Calculated properties

1. rhombohedral AlIn6Sb7 (space group R3), neutral Al antisite on the In site (Al_In) (site 2 of 2), vs. pure elements, 42 atoms/cell: SOGGA (remark: doubtful: it includes the strain energy of another functional's geometry) energy of formation 0.1 eV
2. monoclinic AlGa4InSb6 (space group P2), neutral native In interstitial (In_i), vs. pure elements, 24 atoms/cell: r²SCAN (remark: doubtful) energy of formation 2.2 eV
3. tetragonal Al4AuPt (space group P4/mmm), neutral Al vacancy defect (Vac_Al), vs. pure elements, 24 atoms/cell: SCAN (remark: doubtful: it includes the strain energy of another functional's geometry) energy of formation 2.4 eV
4. hexagonal VZr3C2 (space group P63/mmc), neutral native Zr interstitial (Zr_i), vs. pure elements, 36 atoms/cell: HSE06 (remark: not the ground state; doubtful: it includes the strain energy of another functional's geometry) energy of formation -1.4 eV